| compound | space group | method | result |
|---|---|---|---|
| C8N4H24BrCl | P2_1 | PBEsol | arithmetic mean of the Voigt and Reuss shear moduli 5.14 GPa; aggregate Young's modulus Y (VRH) 13.13 GPa; maximum zone-centre phonon frequency ω_max of the modelled cell 3227 cm-1; excess enthalpy over a mechanical mixture of P21/c C4N2H12Br and P21/c C4N2H12Cl 0.276 meV per atom; isotropic Poisson ratio (VRH) 0.278; longitudinal wave velocity of the polycrystalline aggregate 3.396 km/s |
| ordered Cd0.25Zn0.75S0.5Se0.5 | Amm2 | PBEsol | arithmetic mean of the Voigt and Reuss shear moduli 25.94 GPa; aggregate Young's modulus Y (VRH) 68.93 GPa; isotropic Poisson ratio (VRH) 0.328 |
| ordered MgAl0.5Ga1.5Te4 | C2 | MACE-MPA-0+D3(BJ) (machine-learned potential) | arithmetic mean of the Voigt and Reuss shear moduli 15.83 GPa; aggregate Young's modulus Y (VRH) 41.24 GPa; maximum zone-centre phonon frequency ω_max of the modelled cell 319.0 cm-1; excess enthalpy over a mechanical mixture of I-4 MgGa2Te4 and I-4 MgAl2Te4 0.278 meV per atom; isotropic Poisson ratio (VRH) 0.303; longitudinal wave velocity of the polycrystalline aggregate 3.385 km/s |
| BaPbHgO2Br2 | Cm | MACE-MPA-0+D3(BJ) (machine-learned potential) | arithmetic mean of the Voigt and Reuss shear moduli 14.47 GPa; aggregate Young's modulus Y (VRH) 38.12 GPa; isotropic Poisson ratio (VRH) 0.317; longitudinal wave velocity of the polycrystalline aggregate 2.792 km/s; transverse sound velocity vt of the polycrystalline aggregate 1.445 km/s; Debye temperature from elastic constants 164.2 K |